With DFT-r2SCAN, we obtain for Mo-doped ZnO (P63mc, 6.25% of Zn sites substituted, 2.6×10²¹ cm⁻³) (periodic neutral impurities, r2SCAN lattice of the undoped host, spin-orbit coupling neglected) (remark: not checked against measurements) a mean energy of the third-lowest majority-spin Mo d level in the conduction band (above the valence band edge) of 3.46 eV, a bottom of the third-lowest majority-spin Mo d level in the conduction band (above the valence band edge) of 3.03 eV, a top of the third-lowest majority-spin Mo d level in the conduction band (above the valence band edge) of 4.09 eV, a filling of the third-lowest majority-spin Mo d level in the conduction band of 0.0 % and a share on Mo of the third-lowest majority-spin Mo d level in the conduction band of 54 %.